Computed values

Crystal  Space group  System  Method  Result
TiS2  -  V substituting for Ti in a sheet, 1 in 12  DFT (LDA)  cell parameter a 3.295 Å; separation of the outermost nuclei along the surface normal 2.869 Å; average bond length at the dopant site (6 nearest neighbors) 2.334 Å; change in the in-plane area per atom -1.262 %
hexagonal Ti2PBr  P-6m2  under +2% of biaxial strain in the (0001) plane (on the ordered crystal's own axes)  DFT (PBE)  cell parameter a 3.415 Å; cell length c 6.980 Å